Calculated properties

Q: What does r2SCAN+rVV10 give for half-Heusler BiPdCe?
A: The D_calc is 9.51 g cm⁻³, the ΔE vs. competing phases is -71 meV atom⁻¹ and the E_coh is 4.78 eV per atom.